Computed values

| formula | space group | case | functional | remark | result |
|---|---|---|---|---|---|
| Fe2Co2Ga | R-3m | - | r2SCAN meta-GGA | - | theoretical band gap 0.0 eV |
| Li5 Ni1 Ti2 | I4/mmm | - | DFT-LDA | doubtful: it includes the strain energy of another functional's geometry | energy of formation 0.3 eV/atom |
| CrAsSiO | Pmma | - | DFT (PBEsol) | - | lattice constant a 5.304 Å; lattice constant b 3.728 Å; lattice constant c 5.443 Å; density 5.277 g/cm³; mean distance to the nearest neighbour 2.066 Å |
| C1 Ge6 Si1 | P3m1 | - | rSCAN | - | theoretical band gap 0.0 eV |
| Br2 I4 Sn3 | P-3m1 | - | GLLB-SC | - | mean electron mass 0.45 m_e |
| Fe2 Np1 Si2 | I4/mmm | (001) in-plane biaxial strain of +4.5% | SCAN+rVV10 | doubtful | net moment 0.1 μB/atom |
| Ag2 F8 Mg1 | I422 | - | GW (G0W0 from PBEsol) | - | theoretical band gap 3.9 eV |
| O5 Sc2 Sr2 | P4/mmm | - | SevenNet-l3i5+D3(BJ) (machine-learned potential) | - | volume 14 Å³/atom |